{"compound": "trigonal barium metatantalate (BaTa2O6)", "space_group": "#162", "method": "TM", "hole mass (harmonic mean over directions) [m_e]": 1.107}
{"compound": "hexagonal Sc2InSe", "space_group": "#194", "method": "HSE", "remark": "doubtful: it includes the strain energy of another functional's geometry", "formation energy [eV per atom]": -1.12}
{"compound": "monoclinic Hf3Zr2S2Se8", "space_group": "#8", "system": "free-standing 2D crystal, 2-layer-thick film", "method": "HSEsol+SOC", "computed smallest direct gap [eV]": 1.120}
{"compound": "BiInSb2Se6", "space_group": "Cm", "method": "SCAN+rVV10", "remark": "doubtful", "hole mass (harmonic mean over directions) [m_e]": 0.653}
{"compound": "orthorhombic Ti2Ru", "space_group": "#63", "system": "neutral antisite Ti on the Ru sublattice (TiRu), Ti-rich limit, 36-atom supercell", "method": "r²SCAN", "formation energy [eV]": 0.50}
{"compound": "tetragonal Ta3Nb4", "space_group": "#139", "system": "Mo-on-Ta substitution (MoTa) (site 1 of 2), 1 of 15 replaced", "method": "r²SCAN", "lattice constant a [Å]": 3.300, "lattice constant c [Å]": 23.08, "mean distance from the doped site to its 8 nearest neighbours [Å]": 2.804, "change in volume per atom [%]": -0.443}
{"compound": "trigonal Y3Sc3IrTe2", "space_group": "#157", "system": "neutral N at an interstitial site (N_i), 27-atom supercell", "method": "r2SCAN+SOC", "density of states within about 0.4 eV of the Fermi level [states/eV per atom]": 0.752}
{"compound": "tetragonal BaIrRhB2", "space_group": "#119", "method": "SevenNet-l3i5 (machine-learned potential)", "elastic constant C44 [GPa]": 10.96, "Poisson's ratio (Hill average)": 0.340, "longitudinal speed of sound in a polycrystal [km/s]": 4.008, "transverse speed of sound in a polycrystal [km/s]": 1.974, "elastic Debye temperature [K]": 251.7}